DFT results

Crystal; Case; Method; Remark; Result
clean molybdenum (110) surface; "MoOCl4 adsorbed on a full inhibitor layer of 3-hexyne (bound by hexyne → C6H9* + ½ H2; 3.3 per nm²), less one molecule per cell,, 1.54 nm² supercell, gas pressure 10 Pa"; transition-state theory on optB88-vdW//r²SCAN+rVV10; "not checked against measurements; with estimated vibrations"; log10 of the equilibrium fractional coverage of the molecular (non-dissociated) precursor state at 400 °C, ignoring its reactions 0.0
gas-phase reaction SeHCl → Se + HCl; -; transition-state theory on ωB97M-V; "not checked against measurements; the products need a change of spin"; "lg(k∞/s⁻¹) at T = 200 °C -8.4; lg(k∞/s⁻¹) at T = 300 °C -4.6; lg(k∞/s⁻¹) at T = 400 °C -1.9"